Calculated properties

At the RPBE//r²SCAN+rVV10 level, the removal of one surface atom as CuCl2(g) on Cu(100) slab, initially bare, with Cl surface coverage of 3.9 atoms per square nanometre (surface area of 1.01 nm² per cell) (remark: not checked against measurements; an upper bound) shows a removal energy (at the easiest site found, with any ligands taken from the surface) of 3.01 eV.